DFT results

| compound | space group | case | method | remark | result |
|---|---|---|---|---|---|
| baddeleyite-type HfO2 | - | vacancy–Sc defect pair (V(O)–Sc(Hf)), charge +2, spin 1/2, on the O site with 3 Hf at a mean 2.08 Å, about C1 symmetry, nucleus: O with 3 Hf at 2.04 to 2.19 Å, 2.56 Å from the atom with the most spin | HSE06 | - | spin-up minus spin-down p occupation in the atom's PAW sphere 0.088 electrons |
| a-In-Zn-O (cation ratio In:Zn = 1:2) | - | O atom (bonded to 1 In and 3 Zn; 3.65 Å from the defect) at interstitial H (charge -1; as a hydroxyl; nearest metals Zn at 2.5 Å, Zn at 2.5 Å, In at 2.7 Å, In at 2.9 Å and Zn at 3.0 Å) | LAK on r2SCAN geometries | such values missed their lab check; a learned potential made the glass; it may ionize in a larger cell; metals trap two of the electrons, and in HSE06 such forms are almost never as stable as charge +1; includes a lasting rearrangement of the glass; the sign means little, as η is near 1 | ¹⁷O NMR quadrupolar coupling parameter C_Q 1.50 MHz |
| CdTe | - | Na–Cl defect pair (Na(Cd)–Cl(Te)), charge 0, C3v symmetry, local vibrational mode: the 2nd highest of 2, 2-fold degenerate | HSE06 at r2SCAN's lattice | the cell may be too small; may lie within the host's longitudinal optical band | harmonic vibrational frequency (64-site supercell, single k-point) 162 cm-1 |
| clean NiAl(110) surface | - | ordered monolayer of the phosphonic acid C10H6F17O3P (R-PO(OH)2 → RPO3H* + ½ H2, R = 1H,1H,2H,2H-perfluorodecyl), areal density 2.47 nm⁻², 2-molecule supercell | rev-vdW-DF2 | this kind of calculation missed its lab check | coating thickness t (highest atom of the surface before coating to highest atom of the monolayer, H ignored) 12.1 Å |
| Sn in place of one Si atom 5.6 Å below the Si-terminated ZrSi2(021) surface | - | axes c < a < b | RPBE on rescaled rev-vdW-DF2 geometries | the same calculation in rev-vdW-DF2 missed its lab check on pure metals | substitution energy referenced to solid α-Sn and solid Si 1.42 eV |
| Ga3AlP4 | P-43m | interstitial Cu, an ordered alloy | r2SCAN with HSE06 band edges | a lower state may be missing; less sure for a partly filled d or f shell; may be too deep; only probably shallow | charge-state transition level (1+/0) referenced to the VBM 2.17 eV; charge-state transition level (1+/0) under the CBM 0.12 eV |
| a-In-Zn-O (cation ratio In:Zn = 2:1) | - | nearest metal to an H on metal at an O vacancy holding one H (charge -1; with two electrons trapped on metals) | HSE06 ΔSCF on r2SCAN geometries | not checked against measurements; a learned potential made the glass; without the cell's charged background, about 0.2 eV higher per unit of positive charge; most sites may ionize in a larger cell; some sites aren't minima in HSE06; some sites include a lasting rearrangement of the glass; most sites are probably less stable than at charge +1 | Zn 2p XPS binding-energy shift from the element's average in the defect-free film (lowest of 8 sites occupied by Zn) -0.02 eV; Zn 2p BE shift vs. the defect-free film's Zn mean (highest of 8 sites occupied by Zn) 0.41 eV |
| reaction Mo(cyclo[CCHCHCHCHCH])(C6H6)* → Mo(C6H6)* + cyclo[CCHCHCHCHCH]* on Mo/Si-terminated tetragonal MoSi2(110) | - | - | harmonic transition-state theory on r2SCAN+rVV10//rev-vdW-DF2 | the same calculation in rev-vdW-DF2 missed its lab check on barriers | 200 °C forward rate constant, log10(k/s⁻¹) 4.3; 300 °C forward rate constant, log10(k/s⁻¹) 5.8; 400 °C forward rate constant, log10(k/s⁻¹) 6.9; log10(k_rev/s⁻¹) at 300 °C, per site at unit coverages 5.2 |
| HfZrO4 | Pc, monoclinic | Sb incorporated on the Hf sublattice, spin-polarized, total moment 1 μB at charge state -2 and 0 μB at charge state -3, not the lowest-energy structure but a metastable one at charge state -3 | HSE06 + one-dimensional multiphonon theory | one charge is never the lowest (negative U); the same atoms are lower as another defect; such values missed their lab check badly, and real capture can be far faster | electron capture cross-section σn at 300 K via direct multiphonon emission, defect charge q = -2 before capture 3.7e-20 cm²; electron capture cross-section σn at 150 K via direct multiphonon emission, defect charge q = -2 before capture 1.2e-22 cm²; electron capture cross-section σn at 450 K via direct multiphonon emission, defect charge q = -2 before capture 4e-19 cm²; nonradiative electron capture coefficient at 300 K, direct multiphonon emission, for a center initially in charge state -2 3.2e-13 cm³/s; activation energy of the electron capture cross-section near 300 K, charge state -2 0.17 eV |
| clean Ir(111) | - | C atom (bonded to H and 2 C) of intact adsorbed Ir(acac)3, surface coverage 0.63 nm⁻² | r2SCAN on r2SCAN+rVV10 geometries | a charge-transfer final state, so the main line may lie higher | net Bader charge of the core-ionized carbon atom, core-hole charge included -1.26 e; number of electrons gained by the adsorbate on core-hole formation from Bader analysis, which overestimates the charge transfer 0.79 |
| GaN | - | vacancy–Si defect pair (V(Ga)–Si(Ga)), charge -1, C1 symmetry, further mode above the host's phonon bands: the 2nd highest of 2 calculated, largest on an N with 3 Ga as neighbours | r2SCAN | the defect has a further local mode, which wasn't calculated | harmonic frequency ω 774 cm-1 |
| amorphous In-Ga-Zn oxide (In:Ga:Zn = 2:3:1) | - | Zn atom (neighbours O at 1.92, 1.99, 2.05 and 2.45 Å; H at 1.72 Å; nearest metal Ga at 2.99 Å; 1.72 Å from the defect) at an O vacancy holding one H (charge 0; as H on metal; the missing O was bonded to 2 In, 1 Ga and 1 Zn; nearest metals In at 2.0 Å, Zn at 2.2 Å, Ga at 2.4 Å, In at 2.9 Å and Ga at 3.5 Å) | HSE06 on r2SCAN geometries | not checked against measurements; a learned potential made the glass; it may ionize in a larger cell; the isotropic part lacks core polarization; this form is never the stable one in HSE06 | contact hyperfine coupling to the Zn-67 nucleus 12.1 MHz; smallest-magnitude principal value of the ⁶⁷Zn hyperfine tensor 10.3 MHz; intermediate-magnitude principal value of the ⁶⁷Zn hyperfine tensor 11.1 MHz; largest-magnitude principal value of the ⁶⁷Zn hyperfine tensor 14.9 MHz |
| transition state of the gas-phase ligand exchange Co(acac)2 + Si2H6 → CoH(acac) + CH3C(O)CHC(CH3)OSiH2SiH3 | - | quartet path; acac: acetylacetonate | ωB97X-D3(BJ) | - | modulus of the imaginary frequency ω‡ 72 cm-1; Co–Si bond length (additional bond between the reactants) 2.80 Å; Mayer bond order of the extra cobalt–silicon bond connecting the two reactant fragments 0.21; net charge of the first reactant fragment from Hirshfeld population analysis 0.17 e; α minus β electron population on the first reactant's atoms 2.91 |
| tetragonal (P42/nmc) HfO2 with Y on 6.25% of the cation sites and Mo on 3.12% of the cation sites | - | stress-free, one quasi-random Hf29Y2MoO64 cell | PBEsol | not checked against measurements; the tetragonal cell is distorted, and is tetragonal only on average; the cell is held, and may deform if free | mean electronic dielectric constant 5.23 |
| amorphous Ga2O3 | - | Ga atom (bonded to 4 O; 3.40 Å from the defect) at interstitial H (charge -1; as a hydroxyl; nearest metals Ga at 2.4 Å, Ga at 2.6 Å, Ga at 2.8 Å, Ga at 2.8 Å and Ga at 2.9 Å) | r2SCAN | not checked against measurements; a learned potential made the glass; metals trap two of the electrons; without the cell's charged background, about 0.2 eV higher per unit of positive charge; with the core hole its sign may differ | initial-state chemical shift of the Ga 1s binding energy from its mean in the defect-free film 0.15 eV; ΔEB(Ga 1s, initial state) with respect to the same site in the defect-free cell -0.11 eV |
| clean Si(111)-2×2 with adatoms | - | reaction SiF4(g) → SiF3* + F* (dissociative adsorption; SiF3 goes to the Si rest atom and F to the Si adatom) at an adatom and the nearest rest atom (bare Si and bare Si), 1.54 nm² cell | r2SCAN+rVV10 | - | silicon-silicon distance at the transition state for the bond the reaction forms 2.38 Å; saddle-point distance R(F···Si) of the bond formed in the reaction 2.20 Å; saddle-point distance R(Si···F) of the bond broken in the reaction 1.81 Å |
| clean Mo(110) | - | band of the C-H stretch of CH3 bonded to N (the lower in wavenumber of 2 such; one mode per cell) at the reacting site after the step SiMe3(NMe2) → SiMe3* + NMe2*, 1.1 nm² supercell | r2SCAN+rVV10 | the product may have lower forms | average length of the bonds undergoing the stretching vibration 1.105 Å; bond-parallel Cartesian force constant k∥ between the two bonded atoms 25.8 eV/Å² |
| low-cristobalite SiO2(101) (single-silanol coverage: 4.9 nm⁻²) | - | band of the O-H stretch of OH bonded to Hf and Si (one mode per cell) at the reacting site before the step O-Hf(OMe)3* → O-HfH(OMe)2* + H2C=O (earlier: Hf(OMe)4 monomer binds at O-H and loses OMe as MeOH), 1.6 nm² supercell | PBEsol | such values missed their lab check in r2SCAN+rVV10 | harmonic frequency ω 3490 cm-1 |
| amorphous Ga-Zn oxide (Ga:Zn = 1:2) | - | Zn atom (bonded to 5 O; 3.91 Å from the defect) at an O vacancy holding one H (charge -1; as H on metal; the missing O was bonded to 1 Ga and 2 Zn; nearest metals Zn at 1.5 Å, Ga at 1.6 Å, Zn at 1.9 Å, Ga at 3.2 Å and Zn at 3.2 Å) | LAK on r2SCAN geometries | such values missed their lab check; a learned potential made the glass; metals trap two of the electrons, and in HSE06 such forms are almost never as stable as charge +1 | ⁶⁷Zn quadrupole coupling constant (C_Q) -30.7 MHz |
| a-In-Zn-O (cation ratio In:Zn = 1:5) | - | O atom (neighbours Zn at 2.00 Å (which has 4 O), Zn at 2.00 Å (4 O), Zn at 2.06 Å (4 O), Zn at 2.08 Å (3 O), Zn at 2.20 Å (4 O); 4.05 Å from the defect) at an O vacancy holding one H (charge 0; as H on metal; the missing O was bonded to 1 In and 3 Zn; nearest metals Zn at 1.7 Å, Zn at 2.0 Å, Zn at 2.2 Å, In at 2.7 Å and Zn at 3.2 Å) | HSE06 on r2SCAN geometries | not checked against measurements; a learned potential made the glass | isotropic ¹⁷O hyperfine constant a_iso -44.1 MHz; smallest-magnitude ¹⁷O A-tensor principal component -27.6 MHz; ¹⁷O hyperfine tensor eigenvalue of second-largest magnitude -27.8 MHz; ¹⁷O HFC tensor principal value of greatest magnitude -76.9 MHz |
| wurtzite ZnO | P63mc | Mn on Zn's site, charge +1, 4 unpaired electrons, no free-carrier scattering, 1e20 defects/cm³ | PBEsol (partly with r2SCAN force constants) + T-matrix and Boltzmann transport | the same calculation in r2SCAN missed its lab check on dopants that give free carriers; the defect's scattering is probably a little low; leaves out scattering by the defect's spin or reorientation; from a small supercell, whose images affect the defect strongly; the longest shear waves are probably too slow; sensitive to a small gap between the defect's levels | average inverse relaxation time for phonon-defect scattering at 0.5 THz (force-constant change ΔK only) 0.060 ns⁻¹; average inverse relaxation time for phonon-defect scattering at 1 THz (force-constant change ΔK only) 0.78 ns⁻¹ |
| a bilayer of α-In2Se3-type In2Te3 (fourfold side down) on α-In2Se3-type In2Te3 (fourfold side up) with its upper layer shifted 5/12 of the cell's long diagonal from AcBbA AcCbA stacking | - | sites lettered from the bottom, anions in capitals, AcBbA BaAcB is at 1/3 | r2SCAN+rVV10 | not checked against measurements | energy relative to AcBbA BaAcB stacking 9.99 meV per unit cell; interlayer spacing d (between the facing atomic planes) 3.469 Å |
| α-quartz GeO2 | - | N–N defect pair (N(O)–N(O)), lowest-energy configuration for each charge state | HSE06 | not checked against measurements | ΔE^f (q = 0, hydrostatic, ΔV/V0 = -1.5%) -74 meV; ΔE^f (q = 0, hydrostatic, ΔV/V0 = +1.5%) 78 meV; change in defect formation energy at -2% biaxial strain in the (001) plane for charge state 0 -206 meV; change in defect formation energy at +2% biaxial strain in the (001) plane for charge state 0 221 meV; formation energy at -1% strain under [100] uniaxial stress relative to the unstrained crystal, charge state 0, energetically most favourable orientation -110 meV; formation energy at +1% strain under [100] uniaxial stress relative to the unstrained crystal, charge state 0, energetically most favourable orientation -29 meV |
| a layer of atomic O on the ferromagnetic Co(0001) surface | - | 4.2 O atoms/nm² | rev-vdW-DF2 | this method missed its lab check on pure metals | layer adsorption energy per O atom, referenced to H2O(g) minus H2(g), exothermic negative -0.31 eV |
| the Σ9 (221)[1-10] symmetric tilt grain boundary in fcc Cu | - | pulled along its normal at 0 K with the lateral lattice held, 40-site bicrystal 2.5 Å across at its narrowest with boundaries 12 Å apart, 450 eV cutoff, strain counted from the clean bicrystal's length, tension positive | r2SCAN | a rearranged structure's, as it has already given way in part | normal stress σ at a strain of 12% 12.1 GPa; normal stress σ at a strain of 15% 13.4 GPa; normal stress σ at a strain of 15.75% 13.9 GPa; normal stress σ at a strain of 16.5% 12.9 GPa |
| a-In-Ga-O (cation ratio In:Ga = 1:2) | - | Ga atom (bonded to 5 O; 3.64 Å from the defect) at an O vacancy (charge +2; the missing O was bonded to 1 In and 2 Ga; nearest metals Ga at 2.4 Å, In at 2.5 Å, Ga at 2.5 Å, In at 3.1 Å and Ga at 3.6 Å) | LAK on r2SCAN geometries | such values missed their lab check; a learned potential made the glass; includes a lasting rearrangement of the glass | ⁷¹Ga quadrupolar coupling constant C_Q 15.5 MHz |
| Mo2C | Pbcn | interstitial Fe | PBEsol on r2SCAN geometries | not checked against measurements | solution energy of Fe relative to bulk Fe 3.61 eV |
| amorphous In2O3 | - | In atom (with a share of the trapped electrons; neighbours O at 2.12, 2.17 and 2.19 Å; nearest metal In at 3.19 Å; 2.94 Å from the defect) at interstitial H (charge -1; as a hydroxyl; nearest metals In at 2.6 Å, In at 2.7 Å, In at 2.7 Å, In at 2.9 Å and In at 3.5 Å) | r2SCAN | a learned potential made the glass; it may ionize in a larger cell; metals trap two of the electrons, and in HSE06 such forms are almost never as stable as charge +1; includes a lasting rearrangement of the glass | sphere-projected s population difference for the same atom (defective minus defect-free) 0.15 |
| an O vacancy near the interface of Si4O5N2 on Si(001) | - | 1.9 Å into the amorphous Si4O5N2 from interface 1, total charge 0, reaction: Si-Si + HF → Si-F + H-Si | RPBE | one path at one site in one model; not checked against measurements | ΔEIS vs. neutral site + HF(g) 0.94 eV; transition-state energy, ETS, with the bare neutral site and HF in the gas phase as the energy zero 1.50 eV; EFS relative to neutral site + HF(g) -0.55 eV |
| GaAs | F-43m, cubic | Be on Ga's site at the As core of the perfect 60° dislocation, Burgers vector 1/2⟨110⟩, line along ⟨110⟩, glide plane (111), core structure: glide set, with a 5/7 ring and a single period, one defect per 16.0 Å of line | r2SCAN | this method missed its lab check in Si; includes the potential of a charged line, which depends on the cell | Eb to the dislocation (Eb > 0 attractive), EF − E_VBM = 0.16 eV 0.47 eV; Eb to the dislocation (Eb > 0 attractive), EF − E_VBM = 0.72 eV 0.06 eV |
| a 5-atom Co cluster on TiN(111), with a full layer of O in the places of the next N, and H on one O in three | - | lowest form found, unreacted with the surface | RPBE | the same calculation in r2SCAN+rVV10 missed its lab check; a larger cell may hold a lower, longer shape; rests on an intact structure that is metastable against reacting with the surface; an idealized termination | island binding energy per atom with respect to well-separated adatoms (> 0 if bound) 1.31 eV; binding energy of one atom to the rest of the adsorbed cluster, relative to an isolated adatom (positive if bound) 2.20 eV; per-atom energy with the bulk metal as zero 1.98 eV; average energy per atom needed to remove all atoms of the cluster from the surface to vacuum as free atoms 2.37 eV; binding energy relative to separate adsorbed clusters of 3 and 2 atoms (positive if bound) 2.59 eV |
| a-Ga-Zn-O (cation ratio Ga:Zn = 2:1) | - | O atom (bonded to 2 Ga; 3.03 Å from the defect) at an O vacancy holding two H (charge 0; as two H on metals; the missing O was bonded to 2 Ga and 1 Zn; nearest metals Ga at 2.0 Å, Zn at 2.0 Å, Ga at 2.3 Å, Ga at 3.2 Å and Ga at 3.2 Å) | HSE06 on r2SCAN geometries | such values missed their lab check; a learned potential made the glass | ¹⁷O NMR quadrupolar coupling parameter C_Q -5.75 MHz |